Computed values

crystal  space group  method  bulk modulus K [GPa]
VZnCd2Ga3  C2/m, monoclinic  r²SCAN  91